Computed values

Nb11TaSi11B in Imm2 was studied in r²SCAN, where its formation energy from the elements equals -0.59 eV atom⁻¹.